crystal & symmetry & functional & energy of mixing from FeGe2 and FeSi2 in the P42/mnm structure [meV/atom] \\
\hline
Fe$_{4}$Si$_{7}$Ge & No. 44 & optPBE-vdW & 6.986 \\